When K₂AcLaS₄ (P2/m, No. 10) is calculated with HSE06 (remark: doubtful), the m_e* is 0.62 m0.
When LaRuSi3 (I4mm) is calculated with r2SCAN, the wavenumber of the lowest-lying optical phonon at the Brillouin zone centre (negative if imaginary) is 135.4 cm-1.
When Rb₃GaP₂O₈ (C2/m, No. 12) is calculated with MGGAC, the m_e* is 0.52 m0.
When TiHfN₂ (R-3m, No. 166) is calculated with PET-OMAD-S (machine-learned potential), the average volume per atom is 10.4 Å3/atom.
We ran r2SCAN on Mg2Zn3S4Se (Imm2) and found that its average volume per atom is 21.4 Å3/atom.
When BaNi3Zn2 (P6/mmm) is calculated with PBEsol, the density of states within about 0.2 eV of the Fermi energy is 0.429 states/eV per atom, the Hill-averaged shear modulus G_H is 49.30 GPa, the polycrystalline Young's modulus (Hill) is 127.2 GPa, the c11 is 154.4 GPa, the c12 is 62.33 GPa and the c13 is 71.54 GPa.
When SnIn₂Se₂Te₂ (R3m, No. 160) is calculated with rVV10, the wavenumber of the lowest-lying optical phonon at the Brillouin zone centre (negative if imaginary) is 28.21 cm-1.
When Zn₂BiS (R-3m, No. 166) is calculated with LDA, the density of states within about 0.2 eV of the Fermi energy is 0.271 states/eV per atom and the Fermi-surface average of v_F is 8.729 10⁵ m/s.
When KAlPH (P6₃mc, No. 186) is calculated with PBEsol, the Hill-averaged shear modulus G_H is 27.32 GPa, the polycrystalline Young's modulus (Hill) is 67.22 GPa, the c11 is 96.71 GPa, the c12 is 35.17 GPa and the c13 is 19.70 GPa.
We ran PET-OMAD-S (machine-learned potential) on InAl4SbAs4 (R3m) and found that its bulk modulus B is 60 GPa.
When ZrNb₂CN₂ (I4mm, No. 107) is calculated with PBEsol (remark: without LO-TO splitting), the highest optical phonon frequency at Γ is 659 cm-1.
We ran MACE-MPA-0 (machine-learned potential) on CuAlSiO4 (Imma) (remark: without LO-TO splitting) and found that its highest optical phonon frequency at Γ is 800 cm-1.
We ran rVV10 on PtPdSe₄ (P-1, No. 2) and found that its calculated band-gap energy is 0.00 eV.
When LaCoNiAs₂ (I-4m2, No. 119) ([001] axis strained uniaxially by -2%) is calculated with r2SCAN (remark: doubtful: it relaxed to a cell whose proportions differ from the given one's by over 8%), the total magnetic moment per atom is 0.37 μB/atom.
When Al₂NP (Cm, No. 8) is calculated with PBEsol on HSE06 bands+SOC, the spherically averaged electron mobility μ_n (300 K) is 512.7 cm² V⁻¹ s⁻¹, the electron mobility along the stress direction at 300 K is 470.2 cm² V⁻¹ s⁻¹, the mean electron mobility transverse to the applied stress at 300 K is 533.9 cm² V⁻¹ s⁻¹, the orientation-averaged mobility of holes at 300 K is 84.36 cm² V⁻¹ s⁻¹, the 300 K mobility of holes in the loading direction is 35.82 cm² V⁻¹ s⁻¹ and the average hole mobility perpendicular to the stress at 300 K is 108.6 cm² V⁻¹ s⁻¹.
When TiHf (P4/mmm, No. 123) is calculated with HSE06 (remark: doubtful: it includes the strain energy of another functional's geometry), the ΔH_f is 0.25 eV per atom.
When InGaScAsS3 (Cm) is calculated with SCAN+rVV10 (remark: doubtful), the hole effective mass (harmonic mean over directions) is 0.495 m0.
When RbLi₂InBr₅Cl (P1, No. 1) (external pressure of 1 GPa) is calculated with WC, the average volume per atom is 28.9 Å3/atom.
When TiTaSi (P4/nmm) is calculated with r2SCAN, the ΔH_f is -0.55 eV per atom.
We ran HSE06 on Y₆AlGaSe₄ (C2/m, No. 12) (+1% (001) biaxial strain) and found that its density of states within about 0.4 eV of the Fermi energy is 0.194 states/eV per atom, its strain energy is 1.731 meV/atom and its half-trace of the in-plane stress tensor (compression negative) is 1.095 GPa.
We ran PET-MAD-S 1.6 (machine-learned potential) on FrCdICl₂ (P4/mmm, No. 123) (remark: doubtful: the cell and its end members may not have kept one structure) and found that its excess enthalpy over a mechanical mixture of Pm-3m FrCdCl₃ and Pm-3m FrCdI₃ is 38.83 meV/atom.
When CuAgHgSnS₄ (I-4, No. 82) (+0.75% (001) biaxial strain) is calculated with PBEsol, the average volume per atom is 22.4 Å3/atom.
We ran HSE06 on WPtAu (I4mm, No. 107) and found that its density of states within about 0.2 eV of the Fermi energy is 0.412 states/eV per atom and its Fermi-surface average of v_F is 6.665 10⁵ m/s.
When MgVRu₂ (P4/mmm, No. 123) is calculated with MS-PBEl, the average volume per atom is 14.2 Å3/atom.